Crystal  Theory  Remark  Result
ZnGa₂O₄(110) [Fd3̄m] grown on LaInO₃(001) [Pnma]  r2SCAN+rVV10  -  interfacial work of separation 2.41 J/m²; shortest interatomic distance across the interface 1.84 Å; potential step due to the interface dipole 1.32 eV
film of WC on Ge(110)  r2SCAN with HSE06 band edges  this method failed its lab check  n-type SBH 0.46 eV; p-type SBH 0.20 eV
amorphous SiO₂/largely crystalline HfO₂ with a mixed oxide layer of 50% Al and 50% Dy  r2SCAN with HSE06's opening  a learned potential made the glass; 4f levels left out  calculated band gap of the slab 4.990 eV
Sc₂Si₂O₇(010) [C2/m] grown on Ca₃SnO(100) [Pm3̄m]  r2SCAN+rVV10 with HSE06 band edges  -  Ev(Sc₂Si₂O₇) - Ev(Ca₃SnO) -5.64 eV; Ec(Sc₂Si₂O₇) - Ec(Ca₃SnO) 0.51 eV
Pa-3 CuS2(100) on I4mm Pb2ZrTiO6(110) [perovskite (100)]  r2SCAN+rVV10  this method failed a lab check: work of separation  interfacial work of separation 0.70 J/m²
GaN/amorphous Ta₀.₆Al₀.₄O₂.₁ interface  r2SCAN with hybrid band edges  a learned potential made the glass; this method failed a lab check: barrier for electrons  Ec(Ta₀.₆Al₀.₄O₂.₁) - Ec(GaN) 1.794 eV
Ba₃P₁₄(010) [P2₁/c] grown on SrTiO₃(110) [Pm3̄m]  r2SCAN+rVV10  -  interfacial work of separation 0.80 J/m²; shortest interatomic distance across the interface 2.51 Å; potential step due to the interface dipole 0.60 eV
Ge/amorphous BNbO₄ interface  r2SCAN with hybrid band edges  a learned potential made the glass; this method failed its lab check  Ec(BNbO₄) - Ec(Ge) 1.481 eV; Ev(Ge) - Ev(BNbO₄) 3.916 eV
film of Dy on CdTe(110)  r2SCAN with HSE06 band edges  this method failed a lab check: a barrier's change between two contacts on one III–V crystal; this method failed a lab check: a barrier's change between two nitrides or other such compounds on Si or Ge; 4f levels left out  n-type SBH -0.12 eV; p-type SBH 1.37 eV
film of PdZn on GaN(0001̄)  r2SCAN meta-GGA  -  interfacial energy 1.39 J/m²
Ni3Pt on amorphous HfSiO4  r2SCAN with HSE06 band edges  a learned potential made the glass; doubtful  p-type SBH 4.051 eV
film of Ti₂N on AlN(0001)  r2SCAN meta-GGA  -  interfacial energy 1.00 J/m²
P-4m2 Ga2AsP(100) [zincblende (110)] on P21/m In6S7(100)  r2SCAN+rVV10 with HSE06 band edges  -  Ev(Ga₂AsP) - Ev(In₆S₇) -0.48 eV; Ec(Ga₂AsP) - Ec(In₆S₇) 0.57 eV
P42/nmc ZrO2(101) on monolayer SnS2  r2SCAN+rVV10  it rests on a soft mode; an idealized interface; this method failed its lab check  relaxed-ion inverse interface capacitance 3.7 m²/F; interface contribution to EOT (relaxed ions) 1.3 Å
film of RuAl on AlGaN₂(0001̄)  r2SCAN meta-GGA  -  interfacial energy 2.82 J/m²
MoSi₂(101) [I4/mmm] grown on AgCd₂GaS₄(010) [Pmn2₁]  r2SCAN+rVV10  -  shortest interatomic distance across the interface 2.18 Å; potential step due to the interface dipole 0.15 eV